First-principles data

Mg2ZnN2 in I4/mmm, -3.6% equibiaxial strain in (100) by mBJ => calculated band gap 0.87 eV
Ge4Te4SSe3 in Cm by rVV10 => lowest zone-center optical phonon frequency (negative if imaginary) -28.05 cm⁻¹